DFT results

monoclinic Zr$_{2}$NiS$_{4}$ (010) (space group Cm), film 7.3 angstroms in thickness by PBEsol → surface energy σ 0.99 J m⁻²
monoclinic Zr$_{8}$CN$_{2}$ (001) (space group C2/m), film 4.9 angstroms in thickness by r2SCAN → surface energy σ 1.63 J m⁻²
orthorhombic Pd$_{5}$Zn$_{2}$Si (100) (space group Pbam), film 8.1 angstroms in thickness by PET-OMAD-S (machine-learned potential) → surface energy σ 1.57 J m⁻²
tetragonal Ti$_{5}$In$_{2}$Sn (100) (space group I4/mmm), film 6.2 angstroms in thickness by HISS (remark: doubtful: it includes the strain energy of another functional's geometry) → surface energy σ 1.74 J m⁻²
cubic Zr$_{6}$In$_{2}$N (111) (space group Fm$\bar{3}$m), film 5.1 angstroms in thickness by r2SCAN → surface energy σ 1.63 J m⁻²
cubic Na$_{2}$PdH$_{6}$ (111) (space group Fm$\bar{3}$m), film 12.5 angstroms in thickness by PET-OMat-S (machine-learned potential) → surface energy σ 0.14 J m⁻²
tetragonal Co$_{4}$NiAl$_{5}$ (110) (space group P4/mmm), film 8.0 angstroms in thickness by LDA (remark: doubtful: it includes the strain energy of another functional's geometry) → surface energy σ 2.43 J m⁻²
Ta4IrCo (space group P4/mcc), (101) surface, 7.8 Å film by HSE06 (remark: doubtful: it includes the strain energy of another functional's geometry) → surface energy σ 2.86 J m⁻²
monoclinic InAl$_{2}$P$_{3}$ (010) (space group Cc), film 5.9 angstroms in thickness by MACE-MPA-0+D3(BJ) (machine-learned potential) → surface energy σ 0.96 J m⁻²
Pt3Sb2 (space group Ibam), (010) surface, 11.0 Å film by PET-MAD-S 1.6 (machine-learned potential) → surface energy σ 0.67 J m⁻²
orthorhombic Li$_{2}$ZrO$_{3}$ (100) (space group Cmmm), film 4.2 angstroms in thickness by PBEsol → surface energy σ 0.75 J m⁻²
WTi3Mo2C6 (space group C2/m), (100) surface, 13.7 Å film by PBEsol → surface energy σ 3.30 J m⁻²
orthorhombic Ni$_{2}$AuZn (100) (space group Pmmn), film 6.4 angstroms in thickness by PET-OMat-S (machine-learned potential) → surface energy σ 1.32 J m⁻²
tetragonal Zr$_{5}$C$_{2}$N$_{3}$ (110) (space group I4/mmm), film 6.9 angstroms in thickness by PBEsol → surface energy σ 1.66 J m⁻²
orthorhombic Ag$_{2}$In$_{3}$Bi (110) (space group Fmm2), film 9.9 angstroms in thickness by PBEsol → surface energy σ 0.59 J m⁻²
tetragonal Ga$_{2}$BAs$_{3}$ (100) (space group I$\bar{4}$m2), film 3.8 angstroms in thickness by MS-PBEl (remark: doubtful: it includes the strain energy of another functional's geometry) → surface energy σ 0.48 J m⁻²
tetragonal ordered Cd$_{0.6}$Zn$_{0.4}$Se$_{0.2}$Te$_{0.8}$ (100) (space group I$\bar{4}$m2), film 6.6 angstroms in thickness by PBEsol → surface energy σ 0.30 J m⁻²
orthorhombic Li$_{9}$BiSb$_{2}$ (001) (space group Immm), film 6.9 angstroms in thickness by HISS+SOC (remark: doubtful: it includes the strain energy of another functional's geometry) → surface energy σ 0.59 J m⁻²
trigonal Hf$_{4}$CN$_{3}$ (10$\bar{1}$0) (space group P$\bar{3}$m1), film 13.6 angstroms in thickness by PBEsol → surface energy σ 2.60 J m⁻²
AgBS2 (space group C2/c), (001) surface, 4.6 Å film by HSE06 → surface energy σ 0.22 J m⁻²
trigonal LiCeCu$_{2}$P$_{2}$ (11$\bar{2}$0) (space group P$\bar{3}$m1), film 4.0 angstroms in thickness by PBEsol+SOC → surface energy σ 1.18 J m⁻²
monoclinic ordered TiW$_{0.5}$Mo$_{0.5}$C$_{2}$ (010) (space group C2/m), film 6.1 angstroms in thickness by PBEsol → surface energy σ 3.31 J m⁻²
monoclinic In$_{5}$S$_{7}$ (110) (space group C2/m), film 7.2 angstroms in thickness by r2SCAN → surface energy σ 0.45 J m⁻²
tetragonal NiBiO$_{4}$ (110) (space group I4$_{1}$md), film 9.5 angstroms in thickness by MACE-MPA-0 (machine-learned potential) → surface energy σ 0.53 J m⁻²